Computed values

crystal & symmetry & theory & result \\
\hline
SbS2 & C2/m & vdW-DF3-opt1 & calculated E$_{g}$ (direct) 1.482 eV \\
BaSrZnP2 & Cmc21 & r2SCAN & lattice constant a 4.295 angstrom; lattice constant b 16.72 angstrom; unit-cell edge length c 7.510 angstrom; mass density 4.339 g/cm3; average nearest-neighbor distance ⟨d$_{NN}$⟩ 2.744 angstrom \\